Nb on C's site in C [Fd-3m] (charge 0, spin 1/2, about D2d symmetry, nucleus: C with 4 C at 1.52 to 1.55 Å, 3.95 Å from the atom with the most spin, mean of 8 alike) was studied in r2SCAN on HSE06 geometries (remark: in a test radical the isotropic part was over 25% off the all-electron value), where its isotropic HFCC for ¹³C equals 2.29 MHz and its dipolar part of the ¹³C hyperfine interaction, (A∥ − A_iso)/2 equals 0.57 MHz.
Within r2SCAN on HSE06 geometries, S on C's site next to Ti on Si's site in 4H-SiC [P63mc] (4H polytype, charge +1, spin 1/2, on the quasi-cubic site of C and the quasi-cubic site of Si, about Cs symmetry, nucleus: C with 4 Si at 1.87 to 1.89 Å, 4.05 Å from the atom with the most spin, mean of 2 alike) (remark: not fully relaxed; in a test radical the isotropic part was over 25% off the all-electron value) is found to have an isotropic HFCC for ¹³C of 17.1 MHz and a dipolar part of the ¹³C hyperfine interaction, (A∥ − A_iso)/2 of 1.01 MHz.